the N_O defect in melt-quenched amorphous InGaZnO4 (quench rate: 270 K/ps) (O site originally coordinated by Ga (1.89 Å) and three Zn (2.04, 2.04 and 2.10 Å)) was studied in r2SCAN (remark: a learned potential made the glass; not checked against measurements, and a related check on crystals missed; a single hole may be bound too weakly; one site in one model; may include the glass's own relaxation), where its effective Hubbard correlation energy U of the defect equals -0.04 eV.

an O vacancy near the interface of SiO2 on the polar faces of 4H-SiC (5.0 Å into the amorphous SiO2 from interface 1, the Si face, (0001), of 4H-SiC against SiO2, at a site bonded to 2 Si) was studied in HSE06 (remark: one site in one model; this method missed its lab check), where its disproportionation energy U_eff for 2 D^q → D^(q+1) + D^(q−1), q = +1 equals -1.20 eV.